MoRe2O9 (space group P4/mmm) (+1% biaxial strain in the (100) plane) was studied in PBEsol, where its volume equals 14 Å³ per atom.